r²SCAN + SOC + Boltzmann transport with a constant mean free path run on orthorhombic NbNiGe (Pnma, No. 62), r2SCAN-relaxed structure, b < a < c (remark: the same calculation in r2SCAN missed its lab check; so anisotropic that a polycrystal's value can lie far from the mean) finished: single-band carrier concentration at 295 K from the absolute value of the mean RH = 27.4 ×10²² cm⁻³, μH/λ at 295 K (mean free path λ in nm) = 0.117 cm2/V·s
HSE06 run on quartz (SiO2) (P3221, No. 154), interstitial Li atom, atoms exchanged with reservoirs of the pure elements (remark: a lower state may be missing; not checked against measurements) finished: E_form (EF at midgap) = -1.74 eV, favored charge state for the Fermi level at the gap center = 1 e, E_form at the VBM (q = +1) = -5.65 eV, E_form at the VBM (q = 0) = 1.79 eV
PBEsol run on AlN(10-10), with one NH2 on each top Al and one H on each top N, band of the scissor of NH2 bonded to Al (6 modes per cell), 0.9 nm² cell (remark: not checked against measurements; rough, from few k-points) finished: total in-plane IR intensity per cell (both components added) = 8.1 km/mol
CCSD(T)//PBE0-D3(BJ) run on gas-phase reaction CH3NHCN → CH3NCN + H (remark: not checked against measurements) finished: reaction enthalpy at 298 K = 382.9 kJ/mol
binary-encounter-Bethe (BEB) theory on Hartree-Fock orbitals with an ωB97M-V threshold run on gaseous ReO2, name: rhenium dioxide (remark: not checked against measurements; Hartree-Fock's electronic state may differ from DFT's) finished: kiz (Maxwellian, Te = 2 eV) = 9.9e-17 m³/s, kiz (Maxwellian, Te = 3 eV) = 9.2e-16 m³/s, kiz (Maxwellian, Te = 5 eV) = 6.9e-15 m³/s, kiz (Maxwellian, Te = 10 eV) = 4e-14 m³/s
rev-vdW-DF2//r²SCAN+rVV10 run on TiN(111) capped by 1 ML O in the next-layer N positions, with one in three O bearing H, reaction O-H* + MoO2Cl2 → O-MoO2Cl* + HCl at a full inhibitor layer of trimethoxy(propyl)silane (bound by Si(nPr)(OMe)3 + H* → SiC5H13O2* + CH4O; 1.8 per nm²), 1.62 nm² supercell (remark: not checked against measurements; other bonds change too) finished: ΔEr for non-interacting reactants going to non-interacting products = 0.13 eV
r²SCAN-D4//ωB97X-D3(BJ) run on gas-phase dissociation BH2(OEt) → BH2 + OEt (remark: not checked against measurements; a structure keeps a stray imaginary mode) finished: bond dissociation energy D_0 = 5.65 eV
PBEsol run on antipolar orthorhombic (Pbca) ZrO2 with Ge on 6.25% of the cation sites and uncompensated vacancies on 3.12% of the O sites, stress-free, one quasi-random Zr30Ge2O62 cell (remark: not checked against measurements) finished: relative energy with respect to the ferroelectric Pca2_1 phase = -5.0 meV per formula unit
r²SCAN+rVV10 run on monoclinic (P21/c) ZrO2 with Er on 6.25% of the cation sites and compensating vacancies on 1.56% of the O sites, clamped to the polar phase's (111) plane at +2% biaxial strain, in its own lowest orientation, one quasi-random Zr30Er2O63 cell finished: mean Born charge of erbium = 3.90 e, mean Born charge of zirconium = 5.28 e, mean Born charge of oxygen = -2.64 e
r²SCAN+rVV10 run on a 2-atom Au cluster on Ru(0001), with a full layer of H in fcc hollows (remark: this method missed its lab check; reactions weren't searched for, so a lower one may exist) finished: energy of a surface-bond-breaking form relative to the ground-state intact form = -0.63 eV
PBE0-D3(BJ)//ωB97X-D3(BJ) run on the gas-phase dissociative electron attachment e⁻ + MoH2F2 → MoH2F + F⁻ (remark: not checked against measurements; a ground state's spin is unsure) finished: thermodynamic threshold (T = 0 K) = 2.03 eV
r²SCAN+rVV10 run on monoclinic P21/c ZrO2 with 3.12% cation-site Mg doping and 1.56% of O sites vacant for charge compensation, εxx = εyy = -3% referred to the polar phase's (001) plane, this phase's own lowest-energy orientation, one SQS realization, Zr31MgO63 finished: mean Born charge of magnesium = 2.27 e, mean Born charge of zirconium = 5.28 e, mean Born charge of oxygen = -2.63 e
ωB97M-V//ωB97X-D3(BJ) run on gas-phase DI channel e⁻ + FeO2 → 2e⁻ + FeO⁺ + O (remark: not checked against measurements; unsure, as CCSD(T) disagrees; a ground state's spin is unsure) finished: thermodynamic threshold (T = 0 K) = 12.27 eV
PBE0-D3(BJ)/SMD//B3LYP-D4 with no outer waters run on reaction of [SbF(OH)5]⁻ with HF in water to give [SbF2(OH)4]⁻ and H2O (remark: not checked against measurements, and ωB97M-V/SMD's mean absolute error on binding constants is 8.1 log units) finished: log10(Keq) at T = 25 °C = 7.4
HISS run on Si-I, Y on a lattice site, spin magnetic moments of 1 and 0 μB in charge states 0 and -1, respectively (remark: such values missed their lab check) finished: vertical PL energy, conduction band electron captured by the defect at q = 0 = 0.56 eV, vertical photoionization energy for electron emission from charge state -1 = 0.80 eV, classical (Franck-Condon) emission energy for radiative hole capture at charge -1 = 0.62 eV, vertical photoionisation energy for hole release from charge state 0 = 0.86 eV
r²SCAN+rVV10 run on Ni on graphene (one adsorbed atom) finished: nearest-neighbor C distance at the lowest-energy site = 2.09 angstrom, height h at the preferred adsorption site, above the top atom of the clean surface = 1.51 angstrom, Bader charge at the lowest-energy site = 0.49 e, abs(μ_spin) on the adatom (Hirshfeld, lowest site) = 0.00 μB
optB88-vdW//r²SCAN+rVV10 run on clean Mo(110) surface, reaction Mo(PhEt)2 → C16H19Mo* + H* (by C-H scission; Mo(PhEt)2 = bis(ethylbenzene)molybdenum) at a full inhibitor layer of butanal (bound by butanal → C4H7O* + ½ H2; 5.9 per nm²), 1.54 nm² supercell (remark: not checked against measurements) finished: reaction energy to the adsorbed products, relative to the separated reactants = 1.73 eV
r²SCAN on r²SCAN+rVV10 geometries run on isolated slab with 8 metal-atom layers built from bulk P21/c HfO2 in the (100) orientation, pristine surface (remark: not checked against measurements) finished: surface energy γ (mean of both faces) = 1.96 J m-2, ΔE_tot w.r.t. the bulk P21/c phase = 416.8 meV per cation, magnitude of the vacuum-level offset between the two faces = 0.00 eV
scalar-relativistic MP2 run on isolated He⁰–Hg⁰ atom pair, lowest potential curve found, separated-atom asymptote set to zero (remark: not checked against measurements) finished: pair interaction energy at an interatomic distance of 0.1 Å = 9734.4 eV, pair interaction energy at an interatomic distance of 0.125 Å = 6628.9 eV, pair interaction energy at an interatomic distance of 0.15 Å = 4713.7 eV, pair interaction energy at an interatomic distance of 0.2 Å = 2614.3 eV, pair interaction energy at an interatomic distance of 0.25 Å = 1608.3 eV, pair interaction energy at an interatomic distance of 0.3 Å = 1064.5 eV
HSE06 run on orthorhombic LuCoC2 (Amm2, No. 38), crystal structure from r²SCAN, cell edges a, b, c in order of increasing length finished: G/A (ballistic) across (111) = 0.263 ×10¹⁵ S/m²
HSE06 run on N vacancy near the interface of a SiO2 layer on top of Si3N4, layer: amorphous Si3N4, distance from interface 1: 5.8 Å, bonded atoms: 3 Si (remark: one site in one model) finished: integrated spin density in charge state 0 = 1 μB, shortest distance between Si atoms on opposite sides of the vacancy, charge state 0 = 2.39 angstrom, largest Hirshfeld-projected spin on any one atom, an Si atom, charge state 0 = 0.60 μB
HSE06 (relaxed in HSE06) run on O interstitial in amorphous InGaZnO4 (cooling rate 3 K/ps), at a site where it rests at charge 0 as a peroxide ion, with O bonded to Zn at 1.97 Å, Ga at 2.11 Å, In at 2.29 Å, and O bonded to Zn at 2.08 Å, Zn at 2.14 Å (remark: a learned potential made the glass; not checked against measurements, and a related check on crystals missed; one site in one model; includes a lasting rearrangement of the glass) finished: (0/-1) CTL below the CBM = 0.85 eV, (0/-2) CTL above the VBM = 1.60 eV, acceptor ionization energy (0/-1) = 1.81 eV
DD-RSH-CAM run on c-In2O3, interstitial Ru atom (remark: a lower state may be missing; this method missed its lab check on levels) finished: zero-phonon line (ZPL) for electron capture at q = +4 = 2.09 eV, relaxation energy E_rel (electron capture, initial charge +4) = 0.92 eV, mean energy of the phonons coupled to electron capture by a center of charge +4 = 64 meV, lower bound on the Huang–Rhys factor S for electron capture in charge state +4 = 14.4, classical energy barrier to non-radiative electron capture by the defect in charge state +4 = 0.37 eV, luminescence band maximum for radiative capture of an electron by the defect with charge +4 = 1.17 eV
DD-r²SCAN run on sapphire (Al2O3), pair made of Mg incorporated on the Al sublattice and an interstitial H atom, most stable geometry for each charge state (remark: the supercell may bias an open shell's anisotropy; not checked against measurements) finished: linear strain dependence of the formation energy under in-plane biaxial tension on (001), defect charge +2, Fermi level pinned at the valence band edge = -100 meV/%, rate of change of the formation energy with uniaxial-stress tensile strain along [100], q = +2, Fermi energy at the valence band edge, lowest value over orientations = -46 meV/%, formation energy change per unit tensile strain under [100] uniaxial stress, highest value over orientations, q = +2, EF at the valence band maximum = -25 meV/%
r2SCAN run on wurtzite GaN, Ge incorporated on the Ga sublattice, net charge +1 e finished: Ge off-centering distance d_off = 0.00 angstrom
scalar-relativistic Hartree-Fock run on isolated Co⁰–Bi⁰ atom pair, collision: head-on, energy: CM frame, electronic state: lowest found (remark: not checked against measurements; lacks spin-orbit coupling, which matters here) finished: minimum interatomic separation R_min in a collision at 3 eV = 2.098 angstrom, minimum interatomic separation R_min in a collision at 10 eV = 1.764 angstrom, minimum interatomic separation R_min in a collision at 30 eV = 1.470 angstrom, minimum interatomic separation R_min in a collision at 100 eV = 1.168 angstrom, minimum interatomic separation R_min in a collision at 300 eV = 0.910 angstrom
scalar-relativistic r²SCAN run on isolated Rb⁰–Tc⁰ atom pair, lowest electronic state identified (remark: the basis may hold a barely bound electron too tightly) finished: energy difference ΔE between the second-lowest and lowest electronic configurations found at a separation of 0.35 Å = 0.34 eV
rev-vdW-DF2 run on reaction AlCpI2* → AlI2* + (Cp)* on Al/Ir-terminated IrAl(110) (remark: this method missed its lab check; further bonds break past the saddle) finished: Ea from the adsorbed reactant = 0.71 eV, energy of the activated complex relative to the reactant in the gas phase = -2.94 eV
ωB97M-V without VV10//ωB97X-D3(BJ) run on gaseous Cu(NH2)(acac), name: (acetylacetonato)(amido)copper finished: dipole moment μ = 1.67 D
r²SCAN+rVV10 run on tetragonal (P42/nmc) ZrO2 doped with 9.38 at.% Ge (cation basis), stress-free, Zr29Ge3O64 SQS supercell, one configuration finished: average effective coordination number of Ge = 4.0, mean bond length around Ge = 1.793 angstrom, average effective coordination number of Zr = 6.5, mean bond length around Zr = 2.145 angstrom, average effective coordination number of O = 2.9, mean bond length around O = 2.086 angstrom
r2SCAN run on cubic Ir (Fm-3m, No. 225), under hydrostatic tension finished: ρv² of the softest acoustic branch in the long-wave limit (mean linear strain ε = 6%) = 115.8 GPa
harmonic transition-state theory on rev-vdW-DF2 run on RhCl(PF3)* → Rh(PF3)* + Cl* on Al/Rh-terminated RhAl(110) (remark: this method missed its lab check on barriers; the saddle has no imaginary mode on a rigid slab) finished: log₁₀ of the forward rate constant kf (s⁻¹) at 200 °C = 8.8, log₁₀ of the forward rate constant kf (s⁻¹) at 300 °C = 9.5, log₁₀ of the forward rate constant kf (s⁻¹) at 400 °C = 9.9, lg(k_rev/s⁻¹) at 300 °C, site-normalised, unit coverages = 10.7